DFT results

Compound & Space group & Case & Method & Remark & Δρ$_⊥$/ρ$_0$ (orbital, averaged over three axes, Bλ = 100 T·nm) [%] & Δρ$_⊥$/ρ$_0$ (orbital, averaged over three axes, Bλ = 1000 T·nm) [%] & Longitudinal orbital magnetoresistance Δρ/ρ at Bℓ = 100 T nm, averaged over three axes [%] & Longitudinal orbital magnetoresistance Δρ/ρ at Bℓ = 1000 T nm, averaged over three axes [%] \\
\hline
hexagonal LaRhSn & No. 189 & r2SCAN structure & PBEsol + Boltzmann transport with a constant mean free path & not checked against measurements & 2.7 & 62 & 1.5 & 30 \\
B2 ScAl & No. 221 & r2SCAN structure & r2SCAN + Boltzmann transport with a constant mean free path & not checked against measurements & 0.29 & 26 & 0.006 & 0.17 \\
orthorhombic Ca$_2$Pd$_2$Ge & No. 43 & r2SCAN structure, axes c < a < b & r2SCAN + spin-orbit coupling + Boltzmann transport with a constant mean free path & not checked against measurements & 3.6 & 130 & 1.6 & 18 \\
TiB & Pnma & r2SCAN structure, axes b < c < a & LAK + Boltzmann transport with a constant mean free path & not checked against measurements & 0.34 & 18 & 0.12 & 5.8 \\
tetragonal Y$_2$MgGe$_2$ & No. 127 & r2SCAN structure & r2SCAN + Boltzmann transport with a constant mean free path & not checked against measurements & 2.3 & 64 & 1.0 & 18 \\
hexagonal KAg$_2$ & No. 194 & r2SCAN structure & r2SCAN + Boltzmann transport with a constant mean free path & not checked against measurements & 1.0 & 34 & 0.30 & 8.4 \\
D022 HfGa$_3$ & - & r2SCAN structure & PBEsol + Boltzmann transport with a constant mean free path & not checked against measurements & 0.67 & 26 & 0.32 & 10 \\
orthorhombic TaRuSi & No. 46 & r2SCAN structure, axes c < a < b & r2SCAN + spin-orbit coupling + Boltzmann transport with a constant mean free path & not checked against measurements & 3.0 & 98 & 1.0 & 22 \\